Computed values

According to r²SCAN+rVV10, a free-standing (100) slab of antipolar orthorhombic (Pbca) HfO₂ with 6 cation layers (planes indexed using lattice constants 10.0, 5.2, 5.0 Å, surface oxygen replaced by NH, 1 on each face of the 26 Å² cell) (remark: not checked against measurements) has a σ_surf along the 5.04 Å cell vector (tension-positive convention) of 2.93 N/m, a transverse surface stress (90° to the 5.04 Å cell axis, tensile > 0) of 3.39 N/m and a magnitude of the surface shear stress along the 5.04 Å cell edge of 0.01 N/m.
At the r²SCAN with HSE06 band edges + a polaron self-interaction correction level, Li at the Zn position (LiZn) in ZnInGaO₄ [R3m] (remark: the host's gap may be too narrow; the carriers probably lie mostly on the host's atoms; this method missed its lab check) shows an acceptor ionization energy (0/-1) of 0.81 eV and a trap depth Ec − Et (0/-1) of 2.21 eV.
According to TASK, Zn on Al's site near the interface of amorphous Al2O3 on amorphous InGaZnO4 (1.6 Å into the amorphous Al2O3 from interface 1, at a site bonded to 4 O) (remark: one site in one model; shallow levels aren't counted) has a stable defect charge from VBM to CBM of amorphous InGaZnO₄ of -1 e.
According to r²SCAN, the C–H complex (C_O–Hᵢ) in alpha-quartz SiO₂ (spin magnetic moments of 1 and 0 μB in charge states 0 and -1, respectively) (remark: this method missed its lab check) has an acceptor ionization energy (0/-1) of 4.32 eV and a trap depth Ec − Et (0/-1) of 2.29 eV.
At the transition-state theory on optB88-vdW//r²SCAN+rVV10 (no better than guessing on published processes) level, the initial uptake of HfCl4 after the inhibitor bis(dimethylamino)dimethylsilane (100 Pa; a layer with a one-molecule gap in each cell wherever it stays) on bare Ru(0001) vs. a-HfO₂ (6.7 OH/nm²) (p_precursor = 10 Pa) (remark: r2SCAN+rVV10 missed its lab check on sticking probabilities; first steps on ideal surfaces, not a film's selectivity; one patch of a glass that a learned potential made; this approach missed its lab check on selectivity; uptake on HfO2 may be too high; uptake on Ru(0001) may be too high) shows a log10(R_Ru(0001)/R_HfO₂) for uptake at 150 °C of 0.0, a log10(R_Ru(0001)/R_HfO₂) for uptake at 250 °C of 0.0 and a log10(R_Ru(0001)/R_HfO₂) for uptake at 350 °C of 0.0.
At the rev-vdW-DF2 level, Ga in place of one Si atom 4.2 Å below the Si-terminated MnP-type RhSi(011) surface (axes b < a < c) (remark: this method missed its lab check on pure metals) shows an E_subst for Ga replacing Si, with μ(Ga) = E(GaH₃, gas) − (3/2)E(H₂, gas) and μ(Si) = E(solid Si) per atom of -0.78 eV.
According to optB88-vdW//rev-vdW-DF2, the reaction Ti(N(CH3)2)3(Cp)* → Ti(CH3NCH2)(N(CH3)2)2(Cp)* + H* on Al-terminated Al3Ti(110) (remark: this method puts whole depositions too far uphill) has a reaction energy with each species adsorbed separately of 0.36 eV.
At the r²SCAN-D4//ωB97X-D3(BJ) level, the gas-phase dissociative ionization e⁻ + GaF3(NCMe) → GaF2(NCMe) + F⁺ + 2 e⁻ (NCMe: acetonitrile) (remark: not checked against measurements) shows a minimum energy thermochemically required for the reaction at 0 K of 23.07 eV.